Computed values

Task: estimate the MACE-MPA-0 (machine-learned potential) result for the (11-20) surface of Sr2Au2PAs (space group P-6m2) (8.8 Å film).
Answer: surface energy per unit area 0.76 J/m2

Q: What does MACE-MPA-0 (machine-learned potential) give for Ca replacing La (18-fold site) in La2CoPd3Ge4 (space group P4mm, no. 99) (1 in 8)?
A: The substitution energy is 0.87 eV.

Task: estimate the PET-OMat-S (machine-learned potential) result for Cd replacing Ta (site 1 of 2) in 4Hc-TaSe2 (1 in 12) (remark: doubtful: it includes the strain energy of another functional's geometry).
Answer: substitution energy 2.76 eV

Task: estimate the HISS result for P replacing O in anatase TiO2 (space group I4_1/amd, no. 141) (1 in 20).
Answer: calculated max. energy gap near EF 2.454 eV, calculated energy separation between the highest filled and lowest empty states 2.454 eV, total spin magnetic moment of the cell 1 μ_B and maximum atom-resolved spin moment 0.498 μ_B
Experimentally, undoped TiO2 (anatase, I41/amd) has a band gap of 3.2 eV.

Task: estimate the r2SCAN result for neutral antisite Ge on the Ti sublattice (4-fold site) in Ti3Ge2 (space group P4/mbm, no. 127) (30-atom cell, Ge-rich).
Answer: formation energy 0.85 eV

Q: What does HSE06 give for a 2D sheet of HfSSe?
A: The electron affinity is 4.78 eV.

Q: What does PET-OMat-S (machine-learned potential) give for Pd2NiTe6 (space group P-31m, no. 162)?
A: The C44 is 18.59 GPa, the Poisson's ratio (Voigt–Reuss–Hill average) is 0.320, the aggregate compressional wave velocity VP is 3.285 km/s, the polycrystalline transverse sound velocity is 1.690 km/s and the Debye characteristic temperature from elastic data is 193.8 K.

Q: What does PBEsol give for TiIrPt (11-20) (space group P6_3/mmc, no. 194) (8.7 Å film)?
A: The surface energy per unit area is 2.16 J/m2.

Q: What does LDA give for Se replacing O (next to 4 Sc) in ScO2 (space group C2/m, no. 12) (1 in 16) (remark: doubtful: it includes the strain energy of another functional's geometry)?
A: The substitution energy is 7.16 eV.

Task: estimate the r2SCAN-L result for SrMgZn (space group P-6m2, no. 187).
Answer: calculated Eg 0.00 eV

Task: estimate the r2SCAN0 result for Si replacing N (site 3 of 4) in Ga3N2P (space group Cm, no. 8) (1 in 12).
Answer: total spin magnetic moment of the cell 1 μ_B and maximum atom-resolved spin moment 0.230 μ_B

Q: What does HSE06 give for Cl replacing S (site 3 of 3) in La3CuSiS7 (space group P6_3, no. 173) (1 in 28)?
A: The substitution energy is 1.19 eV.